DFT results

crystal; space group; theory; result
monoclinic Cu2HgSiSe2S2; C2, No. 5; Boltzmann equation in r2SCAN; "share of the lattice thermal conductivity that is tunnelling between modes in r2SCAN at 300 K 8.00 %; ratio of the best direction's lattice thermal conductivity to the worst's at 300 K by the Boltzmann equation in r2SCAN 1.48; lattice thermal conductivity in its worst direction at 300 K by the Boltzmann equation in r2SCAN 1.02 W/(m K); mean width of the phonons, as a share of their frequency, in r2SCAN at 300 K 4.3 %; mean lattice thermal conductivity at 300 K by the Boltzmann equation in r2SCAN 1.29 W/(m K)"
tetragonal Mg3HgPo4; I-42m, No. 121; HSE06; calculated least direct gap 1.03 eV
PbTi3O7; Cm; HSE06; "electronic permittivity 5.50; lowest optical vibration at Γ -16 cm⁻¹; highest vibration at Γ, with the longitudinal shift 863 cm⁻¹"
trigonal Ca3Tm12H4O12F14; P-3m1, No. 164; r2SCAN; formation energy -3.80 eV/atom